Calculated properties

Crystal  Symmetry  Case  Method  Remark  Result
amorphous In-Ga-Zn-O (In:Ga:Zn = 3:1:1)  -  O atom (bonded to 1 In and 2 Ga at 1.85 to 2.12 Å), pristine structure from quench run 5  LAK on r2SCAN geometries  such values missed their lab check; a learned potential made the glass  ¹⁷O quadrupolar coupling constant C_Q 4.28 MHz
copper  No. 225  Ni_Cu–F_Cu defect pair, separated by 2.09 Å, their lattice sites by 2.53 Å, 4 host atoms adjacent to both, 108-site supercell  r2SCAN  -  closest F-Cu contact 2.27 Å; off-center displacement of F 0.54 Å
tetragonal PbTiO3  P4mm  Br on O's site, on the 1b site with 1 Ti neighbours at a mean 1.76 Å  r2SCAN with HSE06 band edges + a polaron self-interaction correction  this method missed its lab check on levels  zero-phonon transition energy for hole capture by the q = 0 defect 2.64 eV; Franck–Condon relaxation energy on hole trapping by the 0 charge state 0.61 eV; ⟨ħω⟩ (h⁺ capture, initial q = 0) 85 meV; lower bound on the Huang–Rhys factor S for hole capture in charge state 0 7.2; ΔE$_b$ (classical, nonradiative hole capture, q = 0) 1.69 eV; FWHM at room temperature of the luminescence from hole capture by a centre of charge 0 0.56 eV
cluster of 5 iron atoms on adsorbate-free CoSi$_2$(111) whose surface is a Si-Co-Si trilayer  -  no chemical reaction with the support  RPBE  the same calculation in r2SCAN+rVV10 missed its lab check; the flat form isn't level  energy of the heaped or upright form relative to the flat-lying form 1.68 eV
platinum dialuminide  No. 225  Pd diffusing by the vacancy mechanism, substitutional on the Al site, paired with V_Al  r2SCAN  this method missed its lab check  Q at fixed vacancy concentration 0.89 eV
substrate-free ZrO$_2$ film with a thickness of 12 cation layers, cut parallel to the (101) plane of the polar Pca21 crystal  -  polar axis: c, adsorbates: none, face labels: as-cut polarization  r2SCAN+rVV10  not checked against measurements; the film left that phase as it relaxed, and what it became depends on the search  ECoN in cation layer 2 (numbered from the positive face of the polarization) 6.6
Ge-Ge bond rupture of Ge(OH)-Ge under attack by HF$_2$⁻ in aqueous solution, at a corner of a ten-atom cage of germanium with H caps, as on a (111) face (cluster model)  -  3 added explicit waters, c(etchant) = 1 mol/L, associative path instead of the lowest path located  ωB97M-V/SMD//B3LYP-D4  this method missed its lab check; rough, as a constrained structure stands in for a saddle; ωB97M-V's barriers for Ge and SiGe are far above those from measured etch rates  effective activation Gibbs energy at 25 °C (maximum rise above the lowest preceding minimum, reactants included) 130.5 kJ mol⁻¹
amorphous InZnO_x (In/Zn = 1/5)  -  O atom (bonded to 1 In and 3 Zn; 2.70 Å from the defect) at an O vacancy (charge +2; the missing O was bonded to 4 Zn; nearest metals Zn at 2.1 Å, Zn at 2.4 Å, Zn at 2.5 Å, Zn at 3.1 Å and Zn at 3.2 Å)  LAK on r2SCAN geometries  such values missed their lab check; a learned potential made the glass; includes a lasting rearrangement of the glass  ¹⁷O quadrupolar coupling constant C_Q 2.86 MHz